Simulation summary

| crystal | symmetry | system | method | result |
|---|---|---|---|---|
| tetragonal Ti2ReB2 | P4/mbm, no. 127 | - | r²SCAN | G 203 GPa; elastic modulus 485 GPa |
| orthorhombic LaMnO(BO3) | Pnma, no. 62 | double counting: following, kelvin: 600 | PBEsol+DMFT at 600 K | magnetic-ion PDOS normalized to the total DOS at the poorer DMFT gap edge (0 when the gap is absent or determined by a wide band) 1 % |
| Tl2Bi2SnS6 | P-31m | - | r²SCAN+rVV10 | total magnetic moment per atom 0.0 μB/atom |
| Ba3Hg2Cd6Zn4 | I4/mmm | - | GGA-PBEsol | crystal density 7.76 g/cm3; electronic density of states at the Fermi level N(EF) 0.66 per eV per atom |